Calculated properties

Q: What does RPBE//rev-vdW-DF2 give for the decomposition of surface-bound CH$_3$C(CH)OH to surface-bound CH$_3$C(C)OH and hydrogen adatom on Ir(211)?
A: The activation energy from the adsorbed reactant is 0.80 eV.

Q: What does optB88-vdW//rev-vdW-DF2 give for *SiH$_3$N(C(CH$_3$)(NCH$_3$))(CH$_3$) → *Me-amd + *SiH$_3$ over Ru(10$\bar{1}$5) (Me-amd: N,N'-dimethylacetamidinate) (remark: the same calculation in rev-vdW-DF2 missed its lab check; it probably has a faster way to split; further bonds break past the saddle)?
A: The activation energy from the adsorbed reactant is 0.87 eV and the TS energy vs. gas-phase reactant is -3.49 eV.

Q: What does rev-vdW-DF2 give for the decomposition of surface-bound CHNH to surface-bound HCN and hydrogen adatom on Rh(111) (remark: this method missed its lab check)?
A: The activation energy from the adsorbed reactant is 1.18 eV.

Task: estimate the rev-vdW-DF2 result for the reaction CH3CHNCH3* → CH3CNCH3* + H* on Al-terminated RuAl(100) (remark: this method missed its lab check).
Answer: activation energy from the adsorbed reactant 0.44 eV and TS energy vs. gas-phase reactant -0.99 eV